DFT results

Q: What does r2SCAN+rVV10 give for one NO molecule on a freestanding h-BN monolayer with one hydrogen-passivated nanopore (a six-atom hexagon removed, 6 rim atoms, one H per rim atom) (remark: r2SCAN+rVV10 missed its lab check on the few such cases measured; the molecule can also react with the sheet)?
A: The ΔE (free gas → permeation TS) is 1.11 eV, the physisorption binding energy E_b (negative for a bound state) is -0.148 eV and the permeation barrier height E(TS) − E(physisorbed) is 1.25 eV.

Task: estimate the r2SCAN+rVV10 result for a single CO molecule on freestanding graphene with a pore formed by removing one six-carbon ring and substituting N for the 6 edge atoms (remark: r2SCAN+rVV10 missed its lab check on the few such cases measured; one such state, which may not be the lowest).
Answer: energy relative to the free gas (chemisorbed) 0.269 eV

Q: What does r2SCAN+rVV10 give for a single helium atom on a suspended single-layer 1H-MoS2 membrane with one sulfur atom missing from its upper side (remark: r2SCAN+rVV10 missed its lab check on the few such cases measured)?
A: The ΔE (free gas → permeation TS) is 5.18 eV, the adsorption energy (in its physisorption well on the upper side, negative if bound) is -0.021 eV and the barrier to pass through the sheet from its physisorption well on the upper side is 5.20 eV.